Computed values

(101) face of α-cristobalite SiO₂ carrying 4.9 Si–H per nm², etch step (*O)3SiH + HF(g) + H2O(g) → (*O)2SiHF + *OH + H2O(g) (HF breaking the Si-O back bond, with H2O as the proton's relay), 1.63 nm² cell by HSE06-D3(BJ)//r²SCAN+rVV10 with a ωB97M-V cluster correction (remark: r2SCAN+rVV10 missed its lab check on barriers; a better way to the gas may need less) => overall energy barrier (largest increase from any state to a subsequent one, including desorption) 0.96 eV
O diffusion into the W(100) surface, 1.2 O atoms/nm², from its most stable site up to 2.15 Å deep to that 2.15 to 4.3 Å deep by BEEF-vdW on rescaled rev-vdW-DF2 geometries (remark: the same calculation in rev-vdW-DF2 missed its lab check) => overall activation barrier Ea (not ZPE-corrected) 0.50 eV
inward diffusion of F at the Si-terminated C49-TiSi2(021) surface, axes a < c < b, 1.2 F atoms/nm², from its most stable site on the surface to that up to 2.37 Å deep by r²SCAN+rVV10 on rescaled rev-vdW-DF2 geometries (remark: not checked against measurements; the real surface would probably be partly covered by its own adatoms) => overall activation barrier Ea (not ZPE-corrected) 3.39 eV
outward migration of hydrogen at Ru(10-10), the most weakly bound atom of an adsorbed layer of 14.4 H atoms/nm² (10 per cell), with the others left on the surface, from its most stable site up to 2.15 Å deep to that on the surface by RPBE on rescaled rev-vdW-DF2 geometries (remark: not checked against measurements; the saddle leads to a state with another adatom moved) => overall activation barrier Ea (not ZPE-corrected) 0.37 eV
GaF3(01-12) at its fivefold site, ligand transfer F* + AlCl(CH3)2 → CH3* + AlFCl(CH3), which hands CH3 to a top Ga atom (originally bonded to 5 F), 2.01 nm² cell by HSE06-D3(BJ)//r²SCAN+rVV10 (remark: r2SCAN+rVV10 missed its lab check on barriers; a more strongly bound state lies off this path) => overall barrier including desorption (largest rise from any state to a later one) 2.16 eV
fluorinated α-Al2O3(0001), with 10.2 F per nm², ligand transfer F* + Zn(C2H5)2 → C2H5* + ZnF(C2H5), which hands C2H5 to a top Al atom (originally bonded to 2 O and 2 F), 1.37 nm² cell by rev-vdW-DF2//r²SCAN+rVV10 (remark: r2SCAN+rVV10 missed its lab check on barriers; a more strongly bound state lies off this path; the starting site has a lower form) => overall barrier including desorption (largest rise from any state to a later one) 0.91 eV
fluorinated wurtzite ZnO(10-10), with 11.9 F per nm², ligand transfer F* + PCl3 → Cl* + PFCl2, which hands Cl to a top Zn atom (originally bonded to 4 F and 1 O), 1.34 nm² cell by HSE06-D3(BJ)//r²SCAN+rVV10 (remark: r2SCAN+rVV10 missed its lab check on barriers; a higher saddle may lie on the way; the barrier may be largely the molecule's release from another site; the product has a lower form; the surface is metastable, as it has a lower form) => overall barrier including desorption (largest rise from any state to a later one) 0.67 eV